With r2SCAN meta-GGA, we obtain for As2NiY6 (P-62m, hexagonal) a V_zz at the Ni nucleus of 6.60 ×10²¹ V/m², an EFG asymmetry parameter η at the Ni site of 0.00, a magnitude of C_Q(Ni) of 25.9 MHz, a highest zero-field quadrupole resonance frequency of the Ni nuclei of 12.9 MHz, a V_zz at the As nucleus of -2.23 ×10²¹ V/m² and an EFG asymmetry parameter η at the As site of 0.00.

With r2SCAN meta-GGA, we obtain for MnAu5 (P-62m) (remark: metallic, and in good metals electrons carry most of the heat) a B/G of 5.20, a speed of longitudinal sound waves of 3.26 km s⁻¹, a shear wave velocity of 1.28 km s⁻¹, an average acoustic velocity of 1.45 km s⁻¹, a Debye temperature of 167 K and a lower limit of lattice thermal conductivity of 0.48 W/m-K.